Simulation summary

Calculations on Ga-site Rh in wurtzite gallium(III) nitride (charge -1, spin 3/2, about C3v symmetry, nucleus: Ga with 4 N at 1.95 to 1.97 Å, 5.16 Å from the atom with the most spin) with r2SCAN on HSE06 geometries yield a ⁶⁹Ga quadrupolar coupling constant CQ of 6.91 MHz and a spin density integrated over the atom's Voronoi cell of 0.001 electrons. With PBEsol on HSE06 geometries, we obtain for S on O's site next to a vacancy of Ga in beta-Ga2O3 (space group C2/m) (charge 0, spin 1/2, on the Ga site with 4 O at a mean 1.84 Å and the O site with 3 Ga at a mean 1.87 Å, about C1 symmetry, nucleus: Ga with 6 O at 1.93 to 2.05 Å, 3.08 Å from the atom with the most spin) (remark: a lower, rearranged state exists) a ⁶⁹Ga quadrupolar coupling constant CQ of 13.1 MHz and a spin density integrated over the atom's Voronoi cell of 0.005 electrons. Calculations on Li on Zn's site next to W on In's site in InGaZnO4 (space group P2/m) (Ga and Zn ordered in rows, charge +1, spin 1/2, on the In site with 6 O at a mean 2.19 Å, about C1 symmetry, nucleus: Ga with 5 O at 1.84 to 2.11 Å, 3.6 Å from the atom with the most spin) with r2SCAN on HSE06 geometries (remark: sensitive to the k-mesh) yield a ⁶⁹Ga quadrupolar coupling constant CQ of 23.7 MHz and a spin density integrated over the atom's Voronoi cell of 0.003 electrons.